{"formula": "tetragonal Ca1 Mn2 Pb2", "sg": "I4/mmm, no. 139", "xc": "DFT (PBE)", "remark": "not the ground state", "energy of formation [eV/atom]": 0.16}
{"formula": "hexagonal Al6 Cr3 Ga3 Si1", "sg": "P63/mmc, no. 194", "xc": "DFT (PBE)", "largest spin moment on one atom [μB]": 0.010}
{"formula": "GeC", "case": "sheet, +1.6% uniaxial strain along a shortest lattice vector", "xc": "GFN1-xTB (tight binding)", "remark": "without LO-TO splitting", "top optical phonon [cm-1]": 788}
{"formula": "monoclinic ordered Hf0.75Ti0.25O2", "sg": "P2/m, no. 10", "case": "on the lattice of Hf3ZrO8", "xc": "DFT (PBEsol)", "calculated smallest direct gap [eV]": 2.220}
{"formula": "tetragonal baria", "sg": "P4/nmm, no. 129", "xc": "r2SCAN+rVV10", "volume [Å³/atom]": 20.5}
{"formula": "orthorhombic Ni1 Si2 Zr1", "sg": "Pmn21, no. 31", "case": "-1% biaxial strain in the (010) plane", "xc": "MACE-MPA-0 (machine-learned potential)", "volume [Å³/atom]": 14.2}
{"formula": "Ti2V2Si3Ni", "sg": "Pm", "xc": "DFT (PBE)", "density of states within about 0.2 eV of the Fermi level [states/eV per atom]": 0.735}
{"formula": "rhombohedral ordered AlP0.6As0.4", "sg": "R3m, no. 160", "xc": "PET-OMat-S (machine-learned potential)", "elastic Debye temperature [K]": 461.1}